r2SCAN + T-matrix and Boltzmann transport gives In on Si's site in β-Si3N4 (P63/m) (charge -1, no free-carrier scattering, 1e20 defects/cm³, averaged over directions) (remark: this method missed its lab check on dopants that give free carriers; the defect's scattering is probably a little low; may not be converged in the phonon mesh; this method makes the pure crystal's conductivity far too high) a thermal resistivity increment ΔW (300 K) of 11 m K/kW.
DD-PBE0 on r2SCAN+rVV10 geometries predicts that rutile-type TiO2 with 2 Sc and 2 Sb substituted on the Ti sublattice per 8-formula-unit cell (lowest-energy config. found, stress = 0, SG C2/m) (remark: not checked against measurements) has a calculated band gap of 3.56 eV.
rev-vdW-DF2 gives the reaction C2H5* → CH3CH* + H* on Pt(111) (remark: not checked against measurements) a ΔEr (each adsorbed species calculated separately) of -0.01 eV.
ωB97M-V//r2SCAN+rVV10 predicts that the reaction O-H* + Al(iBu)3 → O-Al(iBu)2* + isobutane (Al(iBu)3 = triisobutylaluminium) on a-SiO2 with a surface OH coverage of 4.1 per nm² (1.45 nm² of surface per supercell) (remark: r2SCAN+rVV10 missed its lab check on barriers; one patch of a glass that a learned potential made; the reference surface relaxed to a lower form; the slab has a lower form) has an apparent barrier (transition state vs. separated reactants) of -0.94 eV.
rev-vdW-DF2 predicts that CH3NH2 on Rh(111) has a shortest N–Rh bond length between adsorbate and surface of 2.14 angstrom, a r(C–H) within the adsorbate of 1.10 angstrom, a r(C–N) within the adsorbate of 1.48 angstrom and a r(N–H) within the adsorbate of 1.03 angstrom.
rev-vdW-DF2 gives CH3NH(ads) → CH3(ads) + NH(ads) on mixed-terminated (Co/Si) CoSi(100) a C-N bond length in the transition state (breaking bond) of 2.01 angstrom, a transition-state imaginary-mode wavenumber with immobile slab atoms, sign dropped of 582 cm^-1, a total net Bader charge of the adsorbed species in the TS geometry of -0.90 e and a zero-point energy correction to the forward activation energy of -0.14 eV.
PBE0-D3(BJ)//ωB97X-D3(BJ) predicts that the gas-phase proton-transfer reaction SiHCl3 + CH3CH(CH3)OH → SiHCl2OCH(CH3)2 + HCl has an enthalpy of reaction at 298 K of -23.6 kJ/mol.
LAK on r2SCAN geometries predicts that an O atom (bonded to 1 In and 3 Zn; 2.89 Å from the defect) at an O vacancy (charge 0; the missing O was bonded to 1 In and 2 Zn; nearest metals Zn at 1.4 Å, In at 1.7 Å, Zn at 1.8 Å, In at 3.2 Å and Zn at 3.5 Å) in amorphous InGaZnO4 (cooled at 270 K/ps) (remark: such values missed their lab check; a learned potential made the glass; the structure isn't a minimum in HSE06) has a NQCC C_Q for ¹⁷O of 1.93 MHz.
DFT (r2SCAN) predicts that a free-standing 1.12 nm thick (111) film of RuAl (Pm-3m) (13 atomic layers, both faces Al-terminated, with 6.5 H atoms/nm² adsorbed in an ordered layer on the top face, 300 K, current along [10-1], by projection on atomic spheres) has a fraction of the ballistic conductance carried by the adsorbed H atoms of 0.2 %, a G_layer/G_total (ballistic, layer 1 from the top, Al) of 1.4 %, a G_layer/G_total (ballistic, layer 2 from the top, Ru) of 16.9 %, a G_layer/G_total (ballistic, layer 3 from the top, Al) of 0.7 %, a G_layer/G_total (ballistic, layer 4 from the top, Ru) of 15.6 % and a G_layer/G_total (ballistic, layer 5 from the top, Al) of 0.3 %.
one-shot HSE06 on r2SCAN+rVV10 orbitals and geometries gives a freestanding Hf0.5Zr0.5O2 membrane with (111) faces and 5 cation layers, derived from the monoclinic P21/c polymorph (alternating Hf/Zr layers, coverage of 1 HF per 49 Å² surface cell on each side) (remark: this method missed its lab check; sensitive to the arrangement of H; the k-mesh can miss a band edge) a mean bulk-based ionization potential (IP) of the top and bottom surfaces of 8.42 eV.
PBEsol + Landauer transport predicts that Mn at the Σ5 (310)[001] symmetric tilt grain boundary of Cu (fcc) (solute in place of Cu, solute density per area 4.95 nm⁻²) (remark: the same calculation in r2SCAN missed its lab check on pure metals' clean boundaries; the functionals differ widely on the added resistance; what a magnetic solute adds depends strongly on the functional; may not be converged) has a specific resistance for spin-up electrons of 0.341 fΩ m² and a RA_↓ of 0.667 fΩ m².
RPBE + harmonic transition-state theory on rescaled rev-vdW-DF2 geometries and vibrations predicts that O diffusion in θ-CuAl2 toward the Al-terminated (001) surface (1.4 O/nm², most stable site at 2.15–5 Å depth → most stable site at depth ≤ 2.15 Å) (remark: not checked against measurements) has a decimal logarithm of the rate constant k in reciprocal seconds at 200 °C of 1.1, a decimal logarithm of the rate constant k in reciprocal seconds at 300 °C of 3.2 and a decimal logarithm of the rate constant k in reciprocal seconds at 400 °C of 4.7.
RPBE//r2SCAN+rVV10 predicts that the reaction In* + 3 F* + 3 SiBr4(g) → In vacancy + InBr3(g) + 3 SiFBr3(g) at a top In atom (originally bonded to 6 F) on InF3(01-12) (1.17 nm² cell) (remark: r2SCAN+rVV10 missed its lab check on which materials etch) has a ΔE_rxn per atom removed (overall reaction) of -0.35 eV.
DFT (r2SCAN) gives an extra Ga atom in OSG (SiCOH) with a CH3:Si ratio of 1:3 (EF − E_VBM = Eg/2) (remark: not checked against measurements; the glass is a bond-switching model) an energetically favored charge state of 1 e.
transition-state theory on rev-vdW-DF2//r2SCAN+rVV10 gives the reaction C4H9S* → C4H8 + SH* at a full inhibitor layer of butanethiol (bound by BuSH → C4H9S* + ½ H2; 5.7 per nm²) on clean (0001) surface of ruthenium (1.57 nm² of surface per supercell) (remark: r2SCAN+rVV10 missed its lab check on layers' densities and losses; a lower path may exist; the product isn't quite the equation's; with estimated vibrations) a log10 kr (reverse reaction, kr in s⁻¹) at 250 °C of 3.6.
rev-vdW-DF2 gives the reaction Al(C2H5)3* + Ti(N(CH3)2)2Cl2* → Al(C2H5)3Cl* + Ti(N(CH3)2)2Cl* on Al-terminated γ-TiAl(110) (remark: this method missed its lab check; close to its periodic image, so may depend on the cell's size; further bonds break past the saddle) an activation energy relative to the separately adsorbed reactants of 0.88 eV.
DFT (r2SCAN) gives monoclinic (P21/c) ZrO2 with Sc on 6.25% of the cation sites and Nb on 6.25% of the cation sites (stress-free, one quasi-random Zr28Sc2Nb2O64 cell) (remark: not checked against measurements) a mean electronic dielectric constant of 4.93.
rev-vdW-DF2 predicts that CO(ads) on Mo5Si3(110) with Si termination (remark: this method missed its lab check) has an adsorption energy (negative values indicate binding) of -1.63 eV and an E_f [CH4(g)/H2O(g)/H2(g) reference] of 1.12 eV.
HSE06-D3(BJ)//r2SCAN+rVV10 gives the reaction SiH2* → SiH* + H* (decomposition of an adsorbed fragment; the group's H moves to a surface Si atom that is two bonds from its site) bridging the two atoms of one dimer (Si and Si) on otherwise clean Si(001)-2x1 strained in plane by +1.5% (slab model with a 2.44 nm² lateral cell) (remark: not checked against measurements; the path was followed in a higher electronic state) an energy of reaction of 0.13 eV.
r2SCAN + Kubo-Greenwood on PBEsol geometries predicts that the amorphous phase of Cu80O20 (melt-and-quench structure, atoms held fixed) (remark: this method missed its lab check on glasses; a learned potential made the glass) has a ρ_res of 279 micro-ohm cm.
transition-state theory on CCSD(T)//PBE0-D3(BJ) gives the gas-phase reaction SnH3(iPr) → SnH2 + C3H8 (remark: not checked against measurements) a log10[k∞(200 °C)/s⁻¹] of -9.3, a log10[k∞(300 °C)/s⁻¹] of -5.3 and a log10[k∞(400 °C)/s⁻¹] of -2.5.
r2SCAN on r2SCAN+rVV10 geometries predicts that a C atom (in C4H13HfN2O; bonded to 3 H and N; one of 4 alike) of the adsorbed product of the step O-Hf(NMe2)3* + H2O → O-Hf(NMe2)2(OH)* + HNMe2 (earlier: Hf(NMe2)4 binds at O-H and loses NMe2 as HNMe2) on hydroxylated monoclinic HfO2(-111), with 2.3 terminal OH and 2.3 bridging OH per nm² (coverage 0.76 per nm²) (remark: the product may have lower forms) has a ground-state q_Bader(C) of 0.19 e, a Bader charge of C with the core hole (hole charge included) of -0.83 e, a screening electrons gained by the adsorbate with the core hole (Bader count, which overstates charge transfer) of 0.19 and a range of initial-state C 1s core-level shifts among like atoms (max − min) of 0.17 eV.
DFT (r2SCAN) gives molybdenum incorporated on the gallium sublattice in CuAu-ordered Ga0.5Al0.5As (P-4m2, no. 115) (chemically ordered alloy) a molybdenum Bader net charge at a total defect charge of +1 of 0.96 e.
RPBE ΔSCF on r2SCAN+rVV10 geometries gives a C atom (in C3NiO3; bonded to O and Ni, and to Ni of the surface) of reacted Ni(CO)4 (split into C3NiO3 (on Ni and Si) and CO (on Ni)) on clean (010) face of orthorhombic NiSi (Pnma, shortest axis b) (θ = 0.89 nm⁻²) (remark: its lab check passed, but had no case like this; the thin slab distorts; the surface is metastable, as it has a lower form; other products may be lower) a C 1s binding energy (referenced to the Fermi level, calibrated to one measured line) of 285.93 eV.
detailed balance with unit sticking on rev-vdW-DF2 gives SiCl2I2/IrSi(011), Si-terminated, axes b < a < c (remark: this method missed its lab check on binding energies) a log10 of the desorption rate constant in s⁻¹ at 200 °C of 8.8, a log10 of the desorption rate constant in s⁻¹ at 300 °C of 10.1 and a log10 of the desorption rate constant in s⁻¹ at 400 °C of 11.0.
ωB97M-V//ωB97X-D3(BJ) predicts that the gas-phase dissociative electron attachment e⁻ + VCl3(OEt) → VCl3 + OEt⁻ (remark: not checked against measurements) has a thermochemical reaction threshold ΔE(0 K) of 1.53 eV.
optB88-vdW//r2SCAN+rVV10 gives the reaction [C2H3O2]* + HfCl4 → Cl* + [C2H3O2]HfCl3* at a full inhibitor layer of acetic acid (bound by AcOH → C2H3O2* + ½ H2; 7.4 per nm²), less one molecule per cell, on clean (110) surface of tungsten (1.48 nm² of surface per supercell) (remark: not checked against measurements) an apparent barrier (transition state vs. separated reactants) of 0.76 eV, an activation energy from the adsorbed state of 1.23 eV and a ΔEr for forming the adsorbed products from the non-interacting reactants of 0.52 eV.
HISS predicts that O interstitial in amorphous Ga2O3 (where at net charge 0 the defect is a peroxide dumbbell, its two O ends bound to Ga at 2.07/2.08 Å and 1.92/1.96 Å respectively) (remark: a learned potential made the glass; not checked against measurements, and a related check on crystals missed; one site in one model) has a (0/−2) thermodynamic transition level below the conduction band edge of 2.02 eV and a (0/−2) thermodynamic transition level above the valence band edge of 2.46 eV.
rev-vdW-DF2 gives CH4* → CH3* + H* on Mo(110) a C-H bond length in the transition state (breaking bond) of 1.37 angstrom, a transition-state imaginary-mode wavenumber with immobile slab atoms, sign dropped of 1002 cm^-1, a total net Bader charge of the adsorbed species in the TS geometry of -0.33 e and a zero-point energy correction to the forward activation energy of -0.15 eV.
r2SCAN+rVV10 gives a 3-atom W cluster on bare CoSi2(111), ending in a Si-Co-Si trilayer (unreacted with the surface) (remark: this method missed its lab check; rests on an intact structure that is metastable against reacting with the surface) an energy of the heaped or upright form less the flat-lying form of 4.63 eV.
DFT (LDA) predicts that Ce-substituted Pca2₁ ZrO2, 6.25% of cation sites ((001) film with εxx = εyy = -3% in the film plane, one quasirandom Zr30Ce2O64 supercell, monodomain, index 1 for the long axis, index 3 for the polarization direction relative to fluorite) (remark: not checked against measurements) has a piezoelectric stress constant e31 of -0.29 C/m², a piezoelectric stress constant e32 of -2.05 C/m², a piezoelectric stress constant e15 of 0.12 C/m² and a piezoelectric stress constant e24 of 1.01 C/m².
scalar-relativistic r2SCAN predicts that the Sc–Ni pair (neutral atoms, isolated) (lowest-lying state found, classical elastic scattering, repulsive part of the interaction, Ni initially at rest, vs. Sc lab kinetic energy) (remark: not checked against measurements) has a nuclear stopping cross-section Sn(E) at E = 177 eV of 257 eV Å², a nuclear stopping cross-section Sn(E) at E = 530 eV of 477 eV Å², a nuclear stopping cross-section Sn(E) at E = 1766 eV of 869 eV Å² and a nuclear stopping cross-section Sn(E) at E = 5298 eV of 1320 eV Å².